Formula	Symmetry	Method	Small-sphere absorption in water over the 400–700 nm range [μm²/μm³]	Small-sphere absorption in water over the 700–1350 nm range [μm²/μm³]
Pd4BiAs3	Imm2	DFT-r2SCAN	15	3.6
Zr2Rh3Al	P63/mmc, #194	DFT-r2SCAN	11	3.3
LaMg3In2	C2/m	DFT-r2SCAN	13	3.7
MnFeAl2	Pmmm, #47	DFT-r2SCAN	12	5.8
SrCu3Si	Imma	DFT-r2SCAN	21	5.7
Ca3Mg7Ag2	R-3m	DFT-r2SCAN	31	2.2
ScHfZr2P4	P2/m, #10	DFT-r2SCAN	18	12
CaLa2Ir9	R-3m, #166	DFT-r2SCAN	11	3.5